DFT results

At the optB88-vdW level, the (11-20) surface of Mg2Cd3S4Te (space group R3m) (4.2 Å film) shows an ionization energy of 6.0 eV.
According to r2SCAN+SOC, the (010) surface of Ga3PAs2 (space group Cmc21) (10.2 Å film) has an electron affinity of 3.8 eV.
At the HSE level, neutral oxygen in an interstitial position in C$_4$GaTi$_8$ (space group I4/m, No. 87) (26-atom cell, μ$_i$ = μ$_i$(pure element)) (remark: doubtful: it includes the strain energy of another functional's geometry) shows an E$_{form}$ of -4.1 eV.
According to GGA-PBEsol, ordered Mg$_{0.75}$Cd$_{0.25}$Se$_{0.25}$Te$_{0.75}$ (space group Amm2, No. 38) (remark: doubtful) has an average electronic part of the relative permittivity of 6.104 and an orientationally averaged refractive index in the long-wavelength limit of 2.471.